First-principles data

At the HSE06 on r²SCAN geometries level, an O atom (bonded to 2 In and 2 Zn; 3.13 Å from the defect) at an O vacancy holding one H (charge +1; as H on metal; the missing O was bonded to 2 In, 1 Ga and 1 Zn; nearest metals Ga at 1.6 Å, Zn at 2.0 Å, In at 2.2 Å, In at 2.6 Å and Zn at 3.3 Å) in a-InGaZnO4 obtained at a quenching rate of 3 K ps⁻¹ (remark: such values missed their lab check; a learned potential made the glass) shows a C_Q(¹⁷O) of -1.54 MHz. According to rev-vdW-DF2, H atom transfer from adsorbed Ni(CH2CHCH2)2 to the Si-terminated NiSi2(111) surface, leaving Ni(CH2CHCH2)(CH2CHCH)* (remark: this method puts whole depositions too far uphill) has a reaction energy E_rxn, non-interacting separate adsorbates of 0.16 eV. According to transition-state theory on rev-vdW-DF2//r²SCAN+rVV10, the reaction MoCl5 → MoCl4* + Cl* at a full inhibitor layer of 1,3-dimethylimidazol-2-ylidene (bound by IMe → C5H7N2* + ½ H2; 2.6 per nm²), less one molecule per cell, on bare Mo(110) (1.54 nm² cell, gas at 10 Pa) (remark: not checked against measurements; with estimated vibrations) has a log10 k_fwd (k_fwd in s⁻¹, adsorbed reactant) at 400 °C of 12.6. According to RPBE, O diffusion in bulk hcp Ru (remark: the same calculation in r2SCAN missed its lab check) has an energy of substitutional O above the most favourable O configuration there of 0.17 eV and an energy penalty for interstitial occupancy by O relative to its most stable state there of 0.00 eV.